Within r²SCAN, Ag5SbO5 (space group C2/m) is found to have a linear pressure coefficient of Eg of -13.0 meV/GPa, a computed hydrostatic deformation potential of the gap (dE_g/dlnV) of 1.09 eV, a computed dE_g^dir/d ln V of 2.08 eV and a modulus of hydrostatic compression of 84.3 GPa.
MgGaRhO4 (space group P4122) was studied in r²SCAN, where its linear pressure coefficient of Eg equals 12.0 meV/GPa, its computed hydrostatic deformation potential of the gap (dE_g/dlnV) equals -2.40 eV, its computed dE_g^dir/d ln V equals -2.40 eV and its modulus of hydrostatic compression equals 201 GPa.
CaAl2F8 (space group C2/c) was studied in r²SCAN, where its linear pressure coefficient of Eg equals 65.7 meV/GPa, its computed hydrostatic deformation potential of the gap (dE_g/dlnV) equals -2.09 eV, its computed dE_g^dir/d ln V equals -2.29 eV and its modulus of hydrostatic compression equals 31.8 GPa.
Within r2SCAN+U, Ca4Mn2O7 (space group Cmce) is found to have a linear pressure coefficient of Eg of -1.1 meV/GPa, a computed hydrostatic deformation potential of the gap (dE_g/dlnV) of 0.13 eV, a computed dE_g^dir/d ln V of -0.39 eV, a d ln M/d ln V of 0.28 and a modulus of hydrostatic compression of 113 GPa.
CaCo4O8 (space group C2/m) was studied in r2SCAN+U, where its linear pressure coefficient of Eg equals -3.4 meV/GPa, its computed hydrostatic deformation potential of the gap (dE_g/dlnV) equals 0.66 eV, its computed dE_g^dir/d ln V equals 0.62 eV, its d ln M/d ln V equals 1.47 and its modulus of hydrostatic compression equals 196 GPa.
SrBi2Al2O7 (space group R32) was studied in r²SCAN, where its linear pressure coefficient of Eg equals -27.9 meV/GPa, its computed hydrostatic deformation potential of the gap (dE_g/dlnV) equals 1.69 eV, its computed dE_g^dir/d ln V equals 1.69 eV and its modulus of hydrostatic compression equals 60.6 GPa.
InVTe2O8 (space group P21/c) was studied in r2SCAN+rVV10, where its linear pressure coefficient of Eg equals -79.3 meV/GPa, its computed hydrostatic deformation potential of the gap (dE_g/dlnV) equals 3.75 eV, its computed dE_g^dir/d ln V equals 3.67 eV and its modulus of hydrostatic compression equals 47.3 GPa.
Ca4SnS5 (space group I4/mmm) was studied in r²SCAN, where its linear pressure coefficient of Eg equals -56.4 meV/GPa, its computed hydrostatic deformation potential of the gap (dE_g/dlnV) equals 3.42 eV, its computed dE_g^dir/d ln V equals 3.42 eV and its modulus of hydrostatic compression equals 60.7 GPa.
AgMg2F5 (space group Cmcm) was studied in r²SCAN, where its linear pressure coefficient of Eg equals -1.1 meV/GPa, its computed hydrostatic deformation potential of the gap (dE_g/dlnV) equals 0.08 eV, its computed dE_g^dir/d ln V equals 0.09 eV and its modulus of hydrostatic compression equals 70.7 GPa.
Within r²SCAN, TeSO4 (space group Cc) is found to have a linear pressure coefficient of Eg of 31.6 meV/GPa, a computed hydrostatic deformation potential of the gap (dE_g/dlnV) of -0.77 eV, a computed dE_g^dir/d ln V of -0.93 eV and a modulus of hydrostatic compression of 24.3 GPa.
CaAsS3 (space group P21/c) was studied in r²SCAN, where its linear pressure coefficient of Eg equals -27.0 meV/GPa, its computed hydrostatic deformation potential of the gap (dE_g/dlnV) equals 0.88 eV, its computed dE_g^dir/d ln V equals 0.45 eV and its modulus of hydrostatic compression equals 32.8 GPa.
Ba2TiMoO6 (space group I4/mmm) was studied in r2SCAN+U, where its linear pressure coefficient of Eg equals -12.7 meV/GPa, its computed hydrostatic deformation potential of the gap (dE_g/dlnV) equals 2.24 eV, its computed dE_g^dir/d ln V equals 1.70 eV, its d ln M/d ln V equals 0.45 and its modulus of hydrostatic compression equals 176 GPa.
Within r²SCAN, Y4Ti3GeO14 (space group R-3m) is found to have a linear pressure coefficient of Eg of 9.6 meV/GPa, a computed hydrostatic deformation potential of the gap (dE_g/dlnV) of -1.99 eV, a computed dE_g^dir/d ln V of -1.68 eV and a modulus of hydrostatic compression of 207 GPa.
Within r2SCAN+rVV10, C6H4CdN4S2 (space group P21/m) is found to have a linear pressure coefficient of Eg of -57.8 meV/GPa, a computed hydrostatic deformation potential of the gap (dE_g/dlnV) of 0.68 eV, a computed dE_g^dir/d ln V of 0.36 eV and a modulus of hydrostatic compression of 11.8 GPa.
Within r2SCAN+rVV10, C10H13AgO2S2 (space group P-1) is found to have a linear pressure coefficient of Eg of -166 meV/GPa, a computed hydrostatic deformation potential of the gap (dE_g/dlnV) of 1.81 eV, a computed dE_g^dir/d ln V of 1.87 eV and a modulus of hydrostatic compression of 11.0 GPa.
Within r²SCAN, 12H-Na2Ba6Ru2V2O17 is found to have a linear pressure coefficient of Eg of -11.8 meV/GPa, a computed hydrostatic deformation potential of the gap (dE_g/dlnV) of 0.93 eV, a computed dE_g^dir/d ln V of 0.83 eV, a d ln M/d ln V of 0.37 and a modulus of hydrostatic compression of 79.3 GPa.
NH4CdCl3-type RbPbI3 was studied in r2SCAN+rVV10, where its linear pressure coefficient of Eg equals -53.3 meV/GPa, its computed hydrostatic deformation potential of the gap (dE_g/dlnV) equals 0.88 eV, its computed dE_g^dir/d ln V equals 0.48 eV and its modulus of hydrostatic compression equals 16.5 GPa.
K3VS4 (space group Pnma) was studied in r2SCAN+rVV10, where its linear pressure coefficient of Eg equals -9.3 meV/GPa, its computed hydrostatic deformation potential of the gap (dE_g/dlnV) equals 0.21 eV, its computed dE_g^dir/d ln V equals 0.21 eV and its modulus of hydrostatic compression equals 22.8 GPa.
Ag2CdSiSe2S2 (space group Fmm2) was studied in r²SCAN, where its linear pressure coefficient of Eg equals 45.6 meV/GPa, its computed hydrostatic deformation potential of the gap (dE_g/dlnV) equals -2.66 eV, its computed dE_g^dir/d ln V equals -2.59 eV and its modulus of hydrostatic compression equals 58.5 GPa.
Li2Sn(OH)6·2H2O (space group P21/c) was studied in r²SCAN, where its linear pressure coefficient of Eg equals 79.1 meV/GPa, its computed hydrostatic deformation potential of the gap (dE_g/dlnV) equals -2.66 eV, its computed dE_g^dir/d ln V equals -2.44 eV and its modulus of hydrostatic compression equals 33.6 GPa.
CaWO4 (space group I41/a) was studied in r²SCAN, where its linear pressure coefficient of Eg equals -7.8 meV/GPa, its computed hydrostatic deformation potential of the gap (dE_g/dlnV) equals 0.65 eV, its computed dE_g^dir/d ln V equals 0.65 eV and its modulus of hydrostatic compression equals 84.2 GPa. When CaWO4 (I41/a) is measured, the pressure slope of the gap is -2.1 meV/GPa (scheelite, direct gap) and the bulk modulus is 78 GPa.
Na3P3O6N3H3·H2O (space group C2) was studied in r²SCAN, where its linear pressure coefficient of Eg equals 93.9 meV/GPa, its computed hydrostatic deformation potential of the gap (dE_g/dlnV) equals -3.78 eV, its computed dE_g^dir/d ln V equals -4.15 eV and its modulus of hydrostatic compression equals 40.2 GPa.
Within r²SCAN, Y2WO6 (space group P212121) is found to have a linear pressure coefficient of Eg of 5.1 meV/GPa, a computed hydrostatic deformation potential of the gap (dE_g/dlnV) of -0.76 eV, a computed dE_g^dir/d ln V of -0.76 eV and a modulus of hydrostatic compression of 148 GPa.
BaAg2GeSe2S2 (space group C2) was studied in r2SCAN+rVV10, where its linear pressure coefficient of Eg equals -38.7 meV/GPa, its computed hydrostatic deformation potential of the gap (dE_g/dlnV) equals 1.58 eV, its computed dE_g^dir/d ln V equals 1.85 eV and its modulus of hydrostatic compression equals 40.8 GPa.